First-principles data

formula	symmetry	system	theory	remark	result
sapphire (Al2O3)	-	manganese-on-aluminum substitution, 1 × 10^20 defects per cm^3, each with charge +1 and 3 unpaired electrons, no scattering by free carriers, mean over crystal directions	PBEsol (partly with r²SCAN force constants) + T-matrix and Boltzmann transport	the same calculation in r2SCAN missed its lab check on dopants that give free carriers; leaves out scattering by the defect's spin or reorientation	lattice thermal conductivity at 300 K (with only the defect's mass change) 33.8 W/(m K)
cubic GaP	-	hydrogen interstitial defect, charge state -1, free-carrier scattering neglected	HSE06 (partly with r²SCAN force constants) + T-matrix and Boltzmann transport	the same calculation in r2SCAN missed its lab check on dopants that give free carriers; the defect's scattering is probably a little low; may not be converged in the phonon mesh	lattice thermal conductivity at 300 K (1e17 defects/cm³) 112 W/(m K); lattice thermal conductivity at 300 K (1e18 defects/cm³) 103 W/(m K); lattice thermal conductivity at 300 K (1e19 defects/cm³) 76.6 W/(m K); lattice thermal conductivity at 300 K (1e20 defects/cm³) 41.9 W/(m K); lattice thermal conductivity at 300 K (1e21 defects/cm³) 19.2 W/(m K)
c-Si	-	substitutional hafnium impurity, charge state 0, optimized geometry with off-center Hf	PBEsol (partly with r²SCAN force constants) + T-matrix and Boltzmann transport	the same calculation in r2SCAN missed its lab check; from a small supercell, whose images affect the defect strongly	lattice thermal conductivity at 300 K (1e17 defects/cm³) 129 W/(m K); lattice thermal conductivity at 300 K (1e18 defects/cm³) 117 W/(m K); lattice thermal conductivity at 300 K (1e19 defects/cm³) 84.3 W/(m K); lattice thermal conductivity at 300 K (1e20 defects/cm³) 38.0 W/(m K)
wurtzite AlN	P6_3mc, No. 186	lead-on-aluminum substitution, defect charge +1, concentration 1e20 cm⁻³, carrier-phonon scattering not included	r²SCAN + T-matrix and Boltzmann transport	this method missed its lab check on dopants that give free carriers; the defect's scattering is probably a little low	lattice thermal conductivity at 300 K (perpendicular to c) 114 W/(m K); lattice thermal conductivity at 300 K (along c) 120 W/(m K)
monoclinic Ga2O3	-	phosphorus-on-oxygen substitution, O site (CN = 3, 2 tetrahedral Ga neighbors), Q = -1, P off-site after relaxation, w/o free-carrier scattering, defect conc. 1E20/cm3, directional avg.	PBEsol (partly with r²SCAN force constants) + T-matrix and Boltzmann transport	the same calculation in r2SCAN missed its lab check on dopants that give free carriers	lattice thermal conductivity at 300 K (with only the defect's mass change) 16.8 W/(m K)
C	Fd-3m	Mn on C's site, charge +1, 2 unpaired electrons, no free-carrier scattering	PBEsol (partly with r²SCAN force constants) + T-matrix and Boltzmann transport	the same calculation in r2SCAN missed its lab check on dopants that give free carriers; leaves out scattering by the defect's spin or reorientation; from a small supercell, whose images affect the defect strongly	lattice thermal conductivity at 300 K (1e17 defects/cm³) 2290 W/(m K); lattice thermal conductivity at 300 K (1e18 defects/cm³) 2150 W/(m K); lattice thermal conductivity at 300 K (1e19 defects/cm³) 1520 W/(m K); lattice thermal conductivity at 300 K (1e20 defects/cm³) 570 W/(m K)
rutile GeO2	-	yttrium-on-germanium substitution, defects of charge -1, no scattering by free electrons or holes, mean over crystal directions	r²SCAN + T-matrix and Boltzmann transport	this method missed its lab check on dopants that give free carriers; the defect's scattering is probably a little low; rough, as an atom is too loosely held to be harmonic	lattice thermal conductivity at 300 K (1e17 defects/cm³) 53.5 W/(m K); lattice thermal conductivity at 300 K (1e18 defects/cm³) 53.3 W/(m K); lattice thermal conductivity at 300 K (1e19 defects/cm³) 51.3 W/(m K); lattice thermal conductivity at 300 K (1e20 defects/cm³) 40.3 W/(m K); lattice thermal conductivity at 300 K (1e21 defects/cm³) 18.7 W/(m K)
bixbyite In2O3	-	germanium-on-indium substitution, 1 × 10²⁰ cm⁻³ defects in the +1 charge state on S6 indium sites, excluding phonon scattering by free carriers	PBEsol (partly with r²SCAN force constants) + T-matrix and Boltzmann transport	the same calculation in r2SCAN missed its lab check on dopants that give free carriers; the defect's scattering is probably a little low	lattice thermal conductivity at 300 K (free paths limited by boundaries to 20 nm) 3.47 W/(m K); lattice thermal conductivity at 300 K (free paths limited by boundaries to 100 nm) 5.80 W/(m K); lattice thermal conductivity at 300 K (free paths limited by boundaries to 1000 nm) 9.76 W/(m K)
cubic AsB	F-43m, No. 216	-	PBEsol (partly with r²SCAN force constants) + Boltzmann transport (3- and 4-phonon scattering)	only informally compared with measurements	lattice thermal conductivity at 300 K (isotopically pure) 1450 W/(m K)
BN	F-43m	Si on N's site, charge -1, no free-carrier scattering, 1e20 defects/cm³	HSE06 (partly with r²SCAN force constants) + T-matrix and Boltzmann transport	the same calculation in r2SCAN missed its lab check on dopants that give free carriers; the defect's scattering is probably a little low	lattice thermal conductivity at 300 K (free paths limited by boundaries to 20 nm) 56.7 W/(m K); lattice thermal conductivity at 300 K (free paths limited by boundaries to 100 nm) 143 W/(m K); lattice thermal conductivity at 300 K (free paths limited by boundaries to 1000 nm) 304 W/(m K)
GaInO4Zn	R3m, No. 160	O vacancy, ordered cell, site: O, coordination: 1 Ga + 3 In, charge: 0, defect conc.: 1E+20 cm-3, directional avg.	PBEsol (partly with r²SCAN force constants) + T-matrix and Boltzmann transport	the same calculation in r2SCAN missed its lab check; the real, disordered material conducts heat much less well; a lower structure may have been missed; this charge state may not be the stable one	lattice thermal conductivity at 300 K (free paths limited by boundaries to 20 nm) 4.52 W/(m K); lattice thermal conductivity at 300 K (free paths limited by boundaries to 100 nm) 6.97 W/(m K); lattice thermal conductivity at 300 K (free paths limited by boundaries to 1000 nm) 10.9 W/(m K)
cubic BP	-	fluorine-on-phosphorus substitution, defect charge +1, spin moment 1 μB, off-site F configuration, n_def = 1×10²⁰ cm⁻³, scattering by free carriers excluded	PBEsol (partly with r²SCAN force constants) + T-matrix and Boltzmann transport	the same calculation in r2SCAN missed its lab check on dopants that give free carriers; leaves out scattering by the defect's spin or reorientation; from a small supercell, whose images affect the defect strongly	lattice thermal conductivity at 300 K (with only the defect's mass change) 424 W/(m K); lattice thermal conductivity at 300 K (with only the defect's force-constant change) 123 W/(m K)